O vacancy near the monoclinic-HfO₂(001)/amorphous-SiO₂ interface, d = 0.6 Å from interface 2 into a-SiO₂, first shell 1 Hf / 1 Si by HSE06 (remark: one site in one model; one charge is only metastable; this method missed its lab check) → vertical charge-transition level from -2 to -1, measured from the m-HfO₂ valence-band maximum 4.87 eV, lattice relaxation energy following the vertical -2 → -1 transition 0.94 eV, mass-weighted structural difference between the equilibrium geometries in charge states -1 and -2 2.5 amu^½ Å